DFT results

LiRh2Mg (space group Fm-3m) | GAM | density of states within about 0.2 eV of the Fermi energy 1.225 states/eV per atom | average Fermi velocity 3.163 10⁵ m/s | G_VRH 34.10 GPa | modulus of elasticity (Hill average) 90.53 GPa | stiffness matrix element C11 114.0 GPa | stiffness matrix element C12 74.25 GPa
rutile-type IrO2, +2% uniaxial strain along [100], other dimensions held | HSE06 | density of states within about 0.2 eV of the Fermi energy 0.386 states/eV per atom | strain-induced change in total energy 4.721 meV/atom | σ (uniaxial, tension positive) 7.120 GPa
BaGa3Cd (space group I4mm) | r2SCAN | density of states within about 0.2 eV of the Fermi energy 0.414 states/eV per atom
PtAu2Cu4 (space group I4/mmm) | rVV10 | density of states within about 0.2 eV of the Fermi energy 0.322 states/eV per atom
karelianite (V2O3), +2.4% uniaxial strain along [0001], other dimensions held | SOGGA11 | density of states within about 0.2 eV of the Fermi energy 0.656 states/eV per atom | spin polarization near the Fermi level 54.20 % | max. atomic spin moment ms 1.085 Bohr magnetons [measured: unstrained V2O3 (R-3c): ordered moment = 1.2 μB (for V)]
Mo2B3 (space group Imm2) | revTPSS | density of states within about 0.2 eV of the Fermi energy 0.330 states/eV per atom
B4N2PAs (space group P3m1), at 12 GPa | LDA | density of states within about 0.2 eV of the Fermi energy 0.084 states/eV per atom
Ta3NbW2C3 (space group P3m1) | r2SCAN+rVV10 | density of states within about 0.2 eV of the Fermi energy 0.316 states/eV per atom
PbSi3 (space group C2/m) | rMS-RPBEl | density of states within about 0.2 eV of the Fermi energy 0.060 states/eV per atom
delta′-NbN (space group P6_3/mmc) | HSE06 | density of states within about 0.2 eV of the Fermi energy 0.128 states/eV per atom
V2Pb (space group I4/mmm) | r2SCAN | density of states within about 0.2 eV of the Fermi energy 0.651 states/eV per atom | average Fermi velocity 3.000 10⁵ m/s
antiperovskite Mn4N, at 6 GPa | PBEsol | density of states within about 0.2 eV of the Fermi energy 0.926 states/eV per atom | spin polarization near the Fermi level 60.56 % | max. atomic spin moment ms 2.958 Bohr magnetons [measured: Mn4N (ε, Pm-3m) at ambient pressure: ordered moment = 3.85 μB (for Mn, 77 K, Mn I site, neutron diffraction)]
Al3BP3Sb (space group P3m1) | HSE06 | density of states within about 0.2 eV of the Fermi energy 0.088 states/eV per atom
V2Pd5Rh (space group I4/mmm) | r2SCAN (remark: doubtful) | density of states within about 0.2 eV of the Fermi energy 0.857 states/eV per atom | spin polarization near the Fermi level 62.25 % | max. atomic spin moment ms 1.505 Bohr magnetons
ScS (space group P-6m2), on the lattice of ScSe | r2SCAN | density of states within about 0.2 eV of the Fermi energy 1.486 states/eV per atom | average Fermi velocity 2.040 10⁵ m/s
Pt6CuSb (space group Fm-3m) | r2SCAN (remark: doubtful: the average over energy may be far from the value at the Fermi level itself, and can even change the other way) | density of states within about 0.2 eV of the Fermi energy 0.692 states/eV per atom
ZnZrIrNi (space group F-43m) | r2SCAN-L | density of states within about 0.2 eV of the Fermi energy 0.649 states/eV per atom | average Fermi velocity 4.232 10⁵ m/s
Ca2ZnNSb (space group P4/mmm) | WC | density of states within about 0.2 eV of the Fermi energy 0.115 states/eV per atom
RuAl (space group I41/amd) | PBEsol | density of states within about 0.2 eV of the Fermi energy 0.912 states/eV per atom | average Fermi velocity 3.342 10⁵ m/s | Drude ħω_p (rms average over x, y and z) 4.987 eV | unscreened plasma energy in the basal plane 5.427 eV | intraband plasma energy for polarisation parallel to the c axis 3.963 eV | ρ × λ (directional average) 8.438 10⁻¹⁶ Ω m²
NbRuGe (space group P-6m2) | HSE12s | density of states within about 0.2 eV of the Fermi energy 0.377 states/eV per atom | average Fermi velocity 7.256 10⁵ m/s
Ti2ZnN MAX phase, +1.2% uniaxial strain along [1-100] | PBEsol | density of states within about 0.2 eV of the Fermi energy 0.510 states/eV per atom | strain-induced change in total energy 1.471 meV/atom | σ (uniaxial, tension positive) 3.273 GPa
BaCuInSn (space group R3m), on the lattice of BaPdInSn | r2SCAN | density of states within about 0.2 eV of the Fermi energy 0.449 states/eV per atom | average Fermi velocity 3.926 10⁵ m/s | Drude ħω_p (rms average over x, y and z) 2.777 eV | unscreened plasma energy in the basal plane 3.032 eV | intraband plasma energy for polarisation parallel to the c axis 2.181 eV | ρ × λ (directional average) 34.88 10⁻¹⁶ Ω m²
PtIn2 (space group Fm-3m), +3% shear strain between [110] and [001] | r2SCAN | density of states within about 0.2 eV of the Fermi energy 0.364 states/eV per atom | average Fermi velocity 11.82 10⁵ m/s | strain-induced change in total energy 1.927 meV/atom | shearing stress 0.906 GPa
Ni2CuIn4 (space group I4/mmm) | r2SCAN (remark: doubtful) | density of states within about 0.2 eV of the Fermi energy 0.366 states/eV per atom
Zr2C (space group R-3m) | LDA | density of states within about 0.2 eV of the Fermi energy 0.476 states/eV per atom | average Fermi velocity 4.100 10⁵ m/s
Nb4N3 (space group R-3m) | r2SCAN | density of states within about 0.2 eV of the Fermi energy 0.438 states/eV per atom
V5Ni (space group P2/m), +1.5% biaxial strain in the (001) plane, other dimensions held | optB86b-vdW | density of states within about 0.2 eV of the Fermi energy 1.305 states/eV per atom
LaAuAs (space group P6_3/mmc) | r2SCAN | density of states within about 0.2 eV of the Fermi energy 0.783 states/eV per atom
Sc3Co (space group P6_3/mmc), on the lattice of Sc3Sn | MVS (remark: doubtful: the cells may be in different spin or electronic states, so their differences needn't come from the stated change) | density of states within about 0.2 eV of the Fermi energy 1.388 states/eV per atom
Hf2AgNi (space group Amm2) | PBEsol | density of states within about 0.2 eV of the Fermi energy 1.036 states/eV per atom | average Fermi velocity 2.386 10⁵ m/s | G_VRH 31.81 GPa | modulus of elasticity (Hill average) 88.78 GPa | Drude ħω_p (rms average over x, y and z) 3.452 eV | ρ × λ (directional average) 11.62 10⁻¹⁶ Ω m²
PrMn2GeSi (space group I4mm) | HSE06 | density of states within about 0.2 eV of the Fermi energy 0.267 states/eV per atom | spin polarization near the Fermi level -29.45 % | max. atomic spin moment ms 4.097 Bohr magnetons
ThSiSe (space group I4/mmm) | HSE06 | density of states within about 0.2 eV of the Fermi energy 0.075 states/eV per atom